Calculated properties

* C14H18O2 in P-1: r2SCAN+rVV10 H–O nearest-neighbor distance 0.98 angstrom, C–H nearest-neighbor distance 1.08 angstrom, C–O nearest-neighbor distance 1.22 angstrom, first-neighbor distance r(C–C) 1.33 angstrom
* FeZnGe4 in I4/mcm: DFT (r2SCAN) Fe–Zn nearest-neighbor distance 2.51 angstrom, Fe–Ge nearest-neighbor distance 2.56 angstrom
* SrMnN2 in P21/c: DFT (r2SCAN) Mn–N nearest-neighbor distance 1.78 angstrom, Sr–N nearest-neighbor distance 2.57 angstrom
* Ir2FeGa in I4/mmm: DFT (r2SCAN) Ir–Fe nearest-neighbor distance 2.61 angstrom, Ir–Ga nearest-neighbor distance 2.61 angstrom
* HfZrBi in Pnma: DFT (r2SCAN) Hf–Bi nearest-neighbor distance 2.96 angstrom, Zr–Bi nearest-neighbor distance 3.06 angstrom
* Ag2CuPdF6 in P21/c: DFT (r2SCAN) Cu–F nearest-neighbor distance 1.92 angstrom, Pd–F nearest-neighbor distance 2.15 angstrom, Ag–F nearest-neighbor distance 2.38 angstrom
* Ta12Sn3As in Pmmm: DFT (r2SCAN) first-neighbor distance r(Ta–Ta) 2.59 angstrom, Ta–As nearest-neighbor distance 2.87 angstrom, Ta–Sn nearest-neighbor distance 2.93 angstrom
* Hf2MoRu5B2 in P4/mbm: DFT (r2SCAN) Ru–B nearest-neighbor distance 2.21 angstrom, Mo–Ru nearest-neighbor distance 2.63 angstrom, Hf–B nearest-neighbor distance 2.69 angstrom
* La2FeAl3 in P63/mmc: DFT (r2SCAN) Fe–Al nearest-neighbor distance 2.74 angstrom, La–Al nearest-neighbor distance 3.28 angstrom
* CH4O7P2Pu in P-1: r2SCAN+rVV10 H–O nearest-neighbor distance 0.97 angstrom, H–C nearest-neighbor distance 1.09 angstrom, P–O nearest-neighbor distance 1.52 angstrom, Pu–O nearest-neighbor distance 2.21 angstrom
* YbMgGe in Pnma: DFT (r2SCAN) Mg–Ge nearest-neighbor distance 2.74 angstrom, Yb–Ge nearest-neighbor distance 3.04 angstrom
* Cs2Pd2ThTe4 in C2/m: r2SCAN+rVV10 Pd–Te nearest-neighbor distance 2.66 angstrom, Th–Te nearest-neighbor distance 3.13 angstrom, Cs–Te nearest-neighbor distance 3.74 angstrom